DFT results

Calculations on AgCNS [Cm] with AFQMC yield an E_coh per atom of 4.305 eV atom⁻¹. Calculations on Ta3P5 [Cmcm] with r²SCAN yield a maximum distance from Ta to its first-shell neighbors of 2.542 Å. With r²SCAN, we obtain for ZnZr2N [R-3m] a ρλ figure of merit for basal-plane transport of 13.94 10⁻¹⁶ Ω m² and a ρ0 × λ (∥ c) of 21.08 10⁻¹⁶ Ω m². Calculations on NbP2 [C2/m] with LDA (remark: doubtful: it includes the strain energy of another functional's geometry) yield an E_form of -0.78 eV atom⁻¹.